1. hydroxylated α-cristobalite SiO<sub>2</sub>(101) (single silanols, 4.9 OH/nm²), band of the O-H stretch of weakly hydrogen-bonded OH bonded to Si (the higher in wavenumber of 2 such; one mode per cell) at the reacting site before the step Hf-O-H* + HfCl4 → Hf-O-HfCl3* + HCl (earlier: HfCl4 binds at O-H and loses Cl as HCl, then H2O replaces the grafted group's Cl with OH, releasing HCl (three times)), simulation cell of 1.6 nm²: r²SCAN+rVV10 mean bond distance of the stretching bonds 0.966 angstrom, Cartesian harmonic force constant k coupling the two atoms along their bond 48.3 eV/Å², H-bond length d(H···O) 2.46 angstrom
2. hydroxylated α-Al<sub>2</sub>O<sub>3</sub>(0001) surface with 15.3 bridging OH groups per nm², band of the Al-O stretch of OH bonded to two Al (mixed with the motion of the slab's own bonds; 3 modes per cell) at the reacting site after the step O-H* + HfI4 → O-HfI3* + HI, simulation cell of 1.4 nm²: rev-vdW-DF2 (remark: the product may have lower forms) mean bond distance of the stretching bonds 1.817 angstrom
3. HfO<sub>2</sub>(-111) (monoclinic, hydroxylated, terminal OH 2.3/nm², bridging OH 2.3/nm²), band of the antisymmetric Hf-O stretch of O bonded to three Hf (mixed with the antisymmetric Hf-O stretch of O bonded to two Hf; skeletal bend at Hf bonded to seven O; one mode per cell) at the reacting site before the step (O)2HfCl2* + H2O → (O)2HfCl(OH)* + HCl (earlier: HfCl4 binds at O-H and loses Cl as HCl, then the grafted group loses Cl as HCl to another O-H), simulation cell of 1.3 nm²: rev-vdW-DF2 mean bond distance of the stretching bonds 2.054 angstrom
4. clean Si(001)-2×1, band of the Ge-H stretch of GeH bonded to three Si (one mode per cell) at the reacting site after the step AsH3(g) → AsH2* + H* (at the two atoms of one dimer (bare Si and bare Ge)), 2.4 nm² cell: r²SCAN+rVV10 (remark: the product may have lower forms) mean bond distance of the stretching bonds 1.537 angstrom, Cartesian harmonic force constant k coupling the two atoms along their bond 15.3 eV/Å²
5. β-Si<sub>3</sub>N<sub>4</sub>(0001) with 6.0 NH<sub>2</sub>/nm² and 6.0 NH/nm², band of the antisymmetric C-H stretch of CH3 bonded to Si (4 modes per cell) at the reacting site after the step N-H* + SiMe3Cl → N-SiMe2Cl* + CH4, simulation cell of 1.5 nm²: DFT-PBEsol (remark: the product may have lower forms) mean bond distance of the stretching bonds 1.103 angstrom
6. Ge(100)-(2×1) with 0.5 ML OH and 0.5 ML H (one of each on every dimer, OH all on one side of the row), band of the Hf-N stretch of N bonded to two C and Hf (mixed with the rock of CH3 bonded to N; 2 modes per cell) at the reacting site after the step O-H* + Hf(NMe2)4 → O-Hf(NMe2)3* + HNMe2, simulation cell of 1.3 nm²: rev-vdW-DF2 (remark: the product may have lower forms) mean bond distance of the stretching bonds 2.057 angstrom
7. adsorbate-free Ru(0001), band of the B-F stretch of F bonded to B (one mode per cell) at the reacting site before the step F* + BF2* → BF3 (earlier: BF3 dissociates at its bond to F), simulation cell of 1.0 nm²: DFT-PBEsol mean bond distance of the stretching bonds 1.325 angstrom
8. NH<sub>2</sub>/H-terminated AlN(10-10) (one NH<sub>2</sub> on each surface Al, one H on each surface N), band of the Mo-O stretch of O bonded to Mo (mixed with the twist of NH2 bonded to Al and Mo; bend of NH bonded to three Al; the lower in wavenumber of 2 such; one mode per cell) at the reacting site after the step N-H* + MoO2Cl2 → N-MoO2Cl* + HCl, simulation cell of 0.9 nm²: r²SCAN+rVV10 (remark: the product may have lower forms) mean bond distance of the stretching bonds 1.730 angstrom, Cartesian harmonic force constant k coupling the two atoms along their bond 39.5 eV/Å², portion of the band attributable to the stated motion 32 %